DFT results

[r²SCAN+rVV10] borophosphosilicate glass (Si28B6P4O75, B:P:Si = 3:2:14), reaction P=O + HF → P(F)-OH of one molecule with one P=O bond, at one 1.46 Å bond picked for a low transition state and for a low product, with the attacked P bonded to 4 O, and the double bond's O to 1 P, before the molecule comes (remark: the glass is a bond-switching model): q_Bader(attacked P) = 3.74 e, Bader charge on the O atom of the double bond = -1.46 e
[r²SCAN+rVV10] phosphosilicate glass (P/Si molar ratio 0.125, simulated as Si32P4O74), reaction P=O + HF → P(F)-OH of one molecule with one P=O bond, at one 1.45 Å bond picked for a low product, with the attacked P bonded to 4 O, and the double bond's O to 1 P, in the product (remark: the glass is a bond-switching model): q_Bader(attacked P) = 3.81 e, Bader charge on the O atom of the double bond = -1.37 e, Bader charge of the molecule-derived F = -0.82 e, Bader charge q(H) of the transferred atom = 0.64 e